Calculated properties

With optB88-vdW, we obtain for monoclinic Si$_8$Ge$_3$C$_3$Sn$_2$ (Pm) a calculated band gap of 0.00 eV.